| Formula | Symmetry | System | Functional | Result |
|---|---|---|---|---|
| Al7As2Sb5 | R3m | under uniaxial strain of -1% in the [11-20] direction | DFT (r2SCAN) | lowest zone-center optical phonon frequency (negative if imaginary) 32.95 cm-1 |
| InMoHf2 | P4/mmm | at a pressure of 2 GPa | hybrid DFT (HSE06) | DOS within ~0.2 eV of E_F 0.378 states/eV per atom; average band velocity magnitude at E_F 5.231 10⁵ m/s |
| GaCaBa | P-1 | - | hybrid DFT (HSE06) | DOS within ~0.4 eV of E_F 0.610 states/eV per atom |
| Hf2Si | I4/mcm | - | TM | cell volume per atom 18 Å^3/atom |
| Cu5Ge | R32 | (0001) biaxial strain, ε = +2.4% | DFT (PBEsol) | cell volume per atom 12 Å^3/atom |
| BaCa4O5 | C2/m | - | rigid-ion Morse (force field) | cell volume per atom 15 Å^3/atom |
| Hg2CdS3 | Imm2 | - | PET-OMat-S (machine-learned potential) | Hill shear modulus 17.31 GPa; VRH-averaged elastic modulus E 46.57 GPa; isotropic Poisson ratio (VRH) 0.345; polycrystalline longitudinal elastic wave velocity v_l 3.402 km/s; v_t (polycrystal) 1.655 km/s; Debye temperature (elastic) 185.2 K |
| InAg2Ni | I4/mmm | same cell size and shape as AuAg2In | r2SCAN+rVV10 | magnetic moment per atom 0.0 μB per atom |
| Na2GeN2 | I4/mmm | -0.75% biaxial strain in the (100) plane | DFT (r2SCAN) | strain energy per atom 0.739 meV/atom; mean in-plane stress σ_∥ (positive = tensile) -0.984 GPa |
| Pd2CoAgAs2 | P-4m2 | - | r2SCAN+rVV10 | DOS within ~0.2 eV of E_F 0.429 states/eV per atom; electron spin polarization in an energy window around E_F 23.12 %; largest on-site spin moment 1.633 Bohr magnetons |
| Pb2Tl2S3 | C2/m | - | vdW-DF-cx | cell volume per atom 28 Å^3/atom |
| Ga2Zn2CaN4 | Cm | - | PBEsol+D3 | cell volume per atom 12 Å^3/atom |
| CoNi2Ga3 | P4/mmm | at 6 GPa | hybrid DFT (HSE06) | DOS within ~0.2 eV of E_F 0.235 states/eV per atom |
| Ca3GeF2 | Cmcm | same cell size and shape as Ca3SnF2 | DFT-LDA | calculated lowest direct band-gap energy E_dir 0.769 eV |
| InTaTiC | P-6m2 | - | DFT (PBEsol) | electrical resistivity at 300 K 25 μΩ cm |
| HgMnIn2F6 | Fm-3m | - | MACE-MPA-0 (machine-learned potential) | lowest zone-center optical phonon frequency (negative if imaginary) -57.57 cm-1 |